amorphous Si₃N₄ with 4.3 NH₂ and 4.3 NH per 100 Å² of surface, reaction N-H* + SnCl4 → N-SnCl3* + HCl, 1.16 nm² surface unit cell; HSE06-D3(BJ)//r2SCAN+rVV10 (remark: not checked against measurements; its edge-sharing tetrahedra may be unusually reactive; one patch of a glass that a learned potential made; the slab has a lower form); adsorbed-product state energy with respect to the isolated reactants -0.99 eV; E(separated products) − E(separated reactants) -0.55 eV; energy required to desorb the gaseous product 0.44 eV
gaseous AsO(OH)2, name: dihydroxooxoarsenic; ωB97X-D3(BJ); minimum As–O distance between central atom and ligand 1.640 Å; max. central atom-ligand distance d(As-O) 1.773 Å; smallest angle subtended at arsenic by two bonded oxygen atoms 97 deg; widest O–As–O angle 114 deg
interstitial O₂ in a-InGaZnO₄ (cooling rate 270 K/ps), at the edge of a void, where it stays an S = 1 O₂ molecule at net charge 0, neither O attached to a metal atom; DD-PBE0 (remark: a learned potential made the glass; not checked against measurements, and a related check on crystals missed; one site in one model; includes a lasting rearrangement of the glass); U_eff -0.17 eV
gas-phase electron-impact dissociative ionization TeOBr₂ + e⁻ → Br⁺ + TeOBr + 2e⁻; ωB97M-V//ωB97X-D3(BJ) (remark: not checked against measurements); thermochemical onset at 0 K 13.65 eV
bare Mo(110) surface, reaction MoOCl4 → MoOCl3* + Cl* at a full inhibitor layer of acetic acid (bound by AcOH → C2H3O* + O* + ½ H2; 3.9 per nm²), less one molecule per cell,, 1.54 nm² surface unit cell; optB88-vdW//r2SCAN+rVV10 (remark: not checked against measurements); adsorbed-product state energy with respect to the isolated reactants -3.60 eV
a-Ga-Zn-O (cation ratio Ga:Zn = 1:5), Zn atom (bonded to 5 O at 1.97 to 2.38 Å), pristine structure from quench run 2; DFT-r2SCAN (remark: such values missed their lab check; a learned potential made the glass); C_Q (e²qQ/h) of ⁶⁷Zn -13.0 MHz; EFG asymmetry parameter η 0.65
XeF₂ adsorbed on freestanding monolayer h-BN, coverage 0.74 per nm², reacted: split into Xe (unbound) and 2 × F (on B), 2 Xe-F bonds opened; r2SCAN+rVV10 (remark: not checked against measurements; other products may be lower); reactive adsorption energy from the gas (negative if exothermic) -0.52 eV
reaction Cu(dmap)* → Cu* + dmap* on Al-terminated θ-CuAl2(001), dmap: 1-dimethylamino-2-propoxide; harmonic transition-state theory on optB88-vdW//rev-vdW-DF2 (remark: the same calculation in rev-vdW-DF2 missed its lab check on barriers; the saddle has no imaginary mode on a rigid slab; the surface itself rearranges); lg(k_fwd/s⁻¹) at 200 °C 9.0; lg(k_fwd/s⁻¹) at 300 °C 9.6; lg(k_fwd/s⁻¹) at 400 °C 10.1
decomposition of adsorbed Co(acac)2 to adsorbed Co(acac) and adsorbed acetylacetonate on Co(0001), acac: acetylacetonate; optB88-vdW//rev-vdW-DF2 (remark: this method puts whole depositions too far uphill); reaction energy with each species adsorbed separately 0.28 eV
tetragonal (P42/nmc) phase of Hf₀.₅Zr₀.₅O₂ doped with Mg on 3.12% of cation sites, with 1.56% of the O sites vacant for charge compensation, epitaxial constraint: polar phase (111), biaxial strain -1%, orientation of lowest energy for this phase, 1 SQS, Zr₁₆Hf₁₅MgO₆₃; DFT-PBEsol (remark: the same calculation in r2SCAN+rVV10 missed its lab check; the tetragonal cell is distorted, and is tetragonal only on average); energy difference from the polar Pca2_1 film, E − E_film(Pca2_1) 29.1 meV per formula unit
orthorhombic MoN in Pnma, Coᵢ diffusion, b < c < a; DFT-r2SCAN (remark: not checked against measurements; the perfect host can distort, which makes this less sure); migration energy along [010] 3.05 eV; activation energy for migration in three dimensions 3.21 eV; E_sol of Co at the highest saddle point (μ_Co = E_bulk) 7.34 eV
α-cristobalite SiO2(101) with 4.9 single silanols per nm², reaction O-SiH2(NEt2)* + NH2 → O-SiH2(NEtCHMe)* + NH3 (hydrogen abstraction by a radical; following O-H* + SiH2(NEt2)2 → O-SiH2(NEt2)* + HNEt2; the grafted Si is bonded to one O of the surface), 1.63 nm² cell; rev-vdW-DF2//r2SCAN+rVV10 (remark: not checked against measurements); net energy change from isolated reactants to isolated products -0.75 eV; energy change on going from infinitely separated reactants to surface-bound products, before any desorb -0.91 eV; volatile by-product desorption energy 0.16 eV
triclinic HfZrO₄ in P1̄, hydrogen-for-oxygen substitution, chemically ordered alloy, 2i lattice site, neighbour shell of 1 Hf, 2 Zr and 1 O with mean radius 2.20 Å, chemical potential limit most favourable to the defect (H: -0.71 eV, O: -5.38 eV, pure elements taken as zero); r2SCAN with HSE06 band edges (remark: not checked against measurements); defect formation energy ΔHD,q (q = +1, EF = EV) -3.53 eV; defect formation energy ΔHD,q (q = -1, EF = EV) 6.46 eV; defect formation enthalpy with the Fermi energy at midgap -0.84 eV
MnP-type NiSi with As substituted on Si sites at the (101) twin boundary, most compressed Si substitutional site, solute coverage 1/1.01 nm⁻²; DFT-r2SCAN (remark: not checked against measurements); solute segregation energy, referenced to a substitutional site in bulk NiSi (negative values favour segregation) -0.06 eV
gas-phase dissociative electron attachment e⁻ + BH2Ph → BHPh⁻ + H; PBE0-D3(BJ)//ωB97X-D3(BJ) (remark: not checked against measurements); thermochemical onset at 0 K 3.56 eV
splitting of Al(C₂H₅)Cl₂* into AlCl₂* + C₂H₅* on the mixed aluminum/iridium-terminated IrAl(110) surface; RPBE//rev-vdW-DF2 (remark: an earlier saddle may be higher); activation energy from the adsorbed reactant 0.23 eV; transition-state energy referenced to the vapour-phase reactant -0.68 eV
otherwise H-passivated Si(001)-2×1 surface with rebonded SB steps, reaction CH3* + H* → CH4(g) (recombinative desorption) at the two atoms of the upper terrace's last dimer (Si-CH3 and Ge-H), surface cell area 4.73 nm²; RPBE//r2SCAN+rVV10 (remark: not checked against measurements); reaction energy to the separated products 0.99 eV; reaction energy ΔE before by-product desorption, products adsorbed 1.10 eV; energy of desorption of the gaseous product -0.11 eV
AlN(10-10), with one NH2 on each top Al and one H on each top N, after replacing 4.3 NH2 per nm² by Cl, 0.93 nm² cell; r2SCAN+rVV10 (remark: from a provisional projection); initial mean ICOHP of intact Al–N backbonds, surface Al later bonded to 1 added Cl -5.41 eV; mean ICOHP of the intact Al–N back bonds after modification, for surface Al bonded to 1 added Cl -5.55 eV
single Ag atom on freestanding 1H-MoS₂ monolayer with one S vacancy in the top S layer; HSE06+rVV10 on r2SCAN+rVV10 geometries (remark: not checked against measurements); out-of-plane diffusion barrier across the sheet from the top side, from the landing site 6.00 eV; energy barrier for penetration through the sheet from below, measured from the landing site 4.63 eV
Al on Ga's site with added H near the interface of amorphous Al2O3 on amorphous InGaZnO4, 0.4 Å into the amorphous InGaZnO4 from interface 1; DFT-HSE06 (remark: one site in one model; shallow levels aren't counted); thermodynamically stable charge state for all Fermi levels in the gap of amorphous InGaZnO₄ 1 e
the gas-phase reaction CHI3 → CHI2 + I; a collision-limit estimate on PBE0-D3(BJ) (remark: not checked against measurements); upper bound on log10(k∞/s⁻¹) at 200 °C -2.3; upper bound on log10(k∞/s⁻¹) at 300 °C 1.1; upper bound on log10(k∞/s⁻¹) at 400 °C 3.5
ligand-exchange pathway from SiHCl₃ + AlH₃ to SiH₂Cl₂ + AlH₂Cl in the gas phase; r2SCAN-D4//ωB97X-D3(BJ) (remark: not checked against measurements); enthalpy of the singlet transition state relative to the separated reactants at 298 K -5.2 kJ/mol
Cr3Si-type Nb₃Al; optB88-vdW//rev-vdW-DF2 (remark: not checked against measurements); harmonic-level free energy change on formation from the elements at 200 °C -0.172 eV/atom; harmonic-level free energy change on formation from the elements at 300 °C -0.172 eV/atom; harmonic-level free energy change on formation from the elements at 400 °C -0.172 eV/atom
reaction Ru(acac)* + O* → Ru* + CH3C(O)2CHC(CH3)O* on Ru(10-15), acac: acetylacetonate; rev-vdW-DF2 (remark: a much lower path may exist); r(Ru···C) of the scissile bond in the transition structure 4.04 Å; C-O separation at the saddle point for the nascent bond 1.91 Å; imaginary frequency of the transition state (magnitude, rigid slab) 359 cm^-1; transition-state net Bader charge of the adsorbate -1.51 e; ΔZPE‡ (forward) 0.00 eV